First-principles data

r2SCAN run on cubic AlRh [#221], Cl bound to the Al vacancy, Cl coordinated by 8 Rh and 6 Al finished: shortest chlorine-rhodium distance = 2.69 Å, shortest chlorine-aluminum distance = 2.98 Å, distance from Cl to the nearest ideal Al lattice site (vacant) = 0.00 Å
r2SCAN run on Cl at the Σ5 (310)[001] symmetric tilt grain boundary in fcc Rh, substitutional at Rh site, 4.38 solute atoms/nm² (remark: the solute changed the boundary's structure) finished: shortest chlorine-rhodium distance = 2.34 Å, Bader charge on the chlorine solute = -0.44 e, increase in normal expansion over the pure, solute-free grain boundary = 0.13 Å